Task: estimate the r2SCAN+rVV10 result for InHgY3Cl12 (space group No. 8).
Answer: E_form -2.2 eV per atom

Q: What does DFT (r2SCAN) give for Pt2Mg2LiSb2 (space group No. 115)?
A: The E_form is -0.8 eV per atom.

Q: What does r2SCAN+rVV10 give for Ba2H (space group No. 115)?
A: The E_form is -0.3 eV per atom.

Task: estimate the r2SCAN+rVV10 result for Na2FeGaTe4 (space group I-42m).
Answer: E_form -0.5 eV per atom

Q: What does r2SCAN+rVV10 give for YCs3Sb2O6 (space group No. 164)?
A: The E_form is -2.2 eV per atom.

Task: estimate the DFT (r2SCAN) result for Ga5PdCa3 (space group No. 189).
Answer: E_form -0.6 eV per atom

Task: estimate the r2SCAN+rVV10 result for Cs2NiAs2 (space group Cmcm).
Answer: E_form -0.6 eV per atom

Task: estimate the DFT (r2SCAN) result for Rb (space group P63/mmc).
Answer: E_form 0.0 eV per atom

Q: What does DFT (r2SCAN) give for Pt2NiTi (space group No. 123)?
A: The E_form is -0.8 eV per atom.

Task: estimate the DFT (r2SCAN) result for NbLi2N2 (space group No. 194).
Answer: E_form -1.0 eV per atom

Task: estimate the DFT (r2SCAN) result for TiPbF6 (space group No. 166).
Answer: E_form -3.3 eV per atom

Q: What does DFT (r2SCAN) give for BaPt2Ga2 (space group P21/c)?
A: The E_form is -0.9 eV per atom.